DFT results

| Crystal | Space group | System | Theory | Remark | Result |
|---|---|---|---|---|---|
| gas-phase dissociation CF2=CFCH=CH2 → CF2CFCHCH + H | - | parent molecule: 1,1,2-trifluoro-1,3-butadiene | r²SCAN-D4//ωB97X-D3(BJ) | not checked against measurements | bond dissociation energy at 0 K 4.60 eV |
| amorphous TiO2 with 4.1 OH per nm² | - | reaction pyridine → C5H5N(H)* (in which the surface's O-H bond parts, with what it took from the surface in brackets), 1.46 nm² cell | r²SCAN+rVV10 | not checked against measurements; one patch of a glass that a learned potential made | reaction energy (from the separated reactants to the adsorbed products) -1.44 eV |
| zinc-blende Si$_{0.5}$Ge$_{0.5}$ | F-43m | S substituting for Si (SSi), ordered alloy, ground-state structure in each charge state | DFT (r2SCAN) | not checked against measurements | relaxation volume (charge +1, Fermi level at the valence band top) 4.8 Å³; relaxation volume (charge +1, Fermi level at the conduction band bottom) 2.0 Å³; slope of the formation energy with tensile biaxial strain in the (001) plane (charge +1, Fermi level at the valence band top) -33 meV/%; slope of the formation energy with tensile strain under uniaxial stress along [110] (charge +1, Fermi level at the valence band top) -16 meV/% |
| clean (110) facet of Mo | - | reaction Hthd → thd* + H* (by O-H scission; Hthd = 2,2,6,6-tetramethyl-3,5-heptanedione (enol)), 1.54 nm² periodic slab, gas held at 10 Pa | transition-state theory on rev-vdW-DF2//r²SCAN+rVV10 | this method missed its lab check on sticking probabilities | Arrhenius activation energy of the reaction from the adsorbed state (250 °C) 0.38 eV; log10 of the rate constant of the reaction from the adsorbed state in s⁻¹ (250 °C) 9.5; log10 of the reverse rate constant in s⁻¹ (250 °C) -4.5; log10 of the reaction probability per collision (250 °C) 0.0 |
| GaP | - | Hf substituting for Ga (HfGa) | r²SCAN with HSE06 band edges + a polaron self-interaction correction | a charge may not be stable; this method missed its lab check on levels | zero phonon line (hole capture at charge 0) 1.49 eV; relaxation energy (hole capture at charge 0) 0.11 eV; emission width at 300 K (hole capture at charge 0) 0.18 eV |
| aqueous-phase Cl$_{2}$ oxidation of the SiH$_{2}$(SiH$_{3}$)-SiH$_{3}$ cluster model of Si at its Si-Si bond | - | 3 additional explicit water molecules, 1 M etchant, single-step oxidation | r²SCAN-D4/SMD//B3LYP-D4 | this method missed its lab check | Gibbs energy barrier at 25 °C (largest rise from the reactants or any minimum reached first) 78.8 kJ/mol; log10 of the Eyring rate per bond in s⁻¹ (25 °C, 1 mol/L of etchant) -1.0 |
| (111) surface of silicon with every outermost atom terminated by a single hydrogen atom | - | etch step (*Si)GeH2Cl + HCl(g) → *SiH + GeH2Cl2(g) (HCl breaking the last Ge-Si back bond), 1.15 nm² slab model | HSE06-D3(BJ)//r²SCAN+rVV10 with a ωB97M-V cluster correction | not checked against measurements | adsorption energy before reaction (negative if bound) -0.25 eV; reaction energy (from the separated reactants to the separated products) -0.08 eV; reaction energy (from the separated reactants to the adsorbed products, before desorption) -0.38 eV; desorption energy of the gaseous product 0.30 eV |
| reaction Rh(CH$_{2}$CHCH$_{2}$)$_{3}$* + H* → Rh(CH$_{2}$CHCH$_{2}$)$_{2}$* + CH$_{3}$CHCH$_{2}$* on the Rh(111) surface | - | - | harmonic transition-state theory on optB88-vdW//rev-vdW-DF2 | the same calculation in rev-vdW-DF2 missed its lab check on barriers; only an estimate, as no saddle converged | log10 of the forward rate constant in s⁻¹ (200 °C, per site at unit coverages) 8.5; log10 of the forward rate constant in s⁻¹ (300 °C, per site at unit coverages) 9.2; log10 of the forward rate constant in s⁻¹ (400 °C, per site at unit coverages) 9.7; log10 of the backward rate constant in s⁻¹ (300 °C, per site at unit coverages) -9.8 |
| vacancy-compensated Fe-doped Hf$_{0.5}$Zr$_{0.5}$O$_{2}$ in the antipolar Pbca structure, 6.25% Fe on cation sites, 1.56% V_O on O sites | - | zero stress, one Hf$_{15}$Zr$_{15}$Fe$_{2}$O$_{63}$ special quasirandom structure (SQS) | r²SCAN+rVV10 | not checked against measurements | energy relative to the polar Pca21 phase -10.6 meV per formula unit |
| 4H-SiC | P63mc | Zr on Si's site, 4H polytype, quasi-cubic (k) Si site, neutral, 1e20 defects/cm³, averaged over directions | PBEsol (partly with r²SCAN force constants) + T-matrix and Boltzmann transport | the same calculation in r2SCAN missed its lab check; from a small supercell, whose images affect the defect strongly | lattice thermal conductivity at 300 K (free paths limited by boundaries to 20 nm) 25.0 W/(m K); lattice thermal conductivity at 300 K (free paths limited by boundaries to 100 nm) 51.9 W/(m K); lattice thermal conductivity at 300 K (free paths limited by boundaries to 1000 nm) 82.5 W/(m K) |
| non-crystalline Al$_{2}$O$_{3}$ with 7.2 surface OH groups per square nanometer | - | Mo(CO)6 adsorbed on a full inhibitor layer of benzenethiol (bound by PhSH + OH* → C6H5S* + H2O; 2.7 per nm²), less one molecule per cell,, 1.11 nm² periodic slab, gas held at 10 Pa | transition-state theory on rev-vdW-DF2//r²SCAN+rVV10 | not checked against measurements; a better pose may have been missed; one patch of a glass that a learned potential made; the slab has a lower form; with estimated vibrations | log10 of the equilibrium fractional coverage by the intact molecule, ignoring reactions (250 °C) -8.5 |
| alpha-quartz SiO2 | P3221 | vacancy of Si next to interstitial H, charge +1, spin 1, about C1 symmetry, nucleus: O with 1 O at 1.21 Å, part of the defect and with the most spin | DD-PBE0 on HSE06 geometries | - | isotropic ¹⁷O hyperfine coupling a -52.8 MHz; axial ¹⁷O hyperfine coupling b (A∥ = a + 2b) 49.1 MHz; quadrupole coupling eQVzz/h of ¹⁷O -8.34 MHz; net spin on the atom (in its Voronoi cell) 1.027 electrons |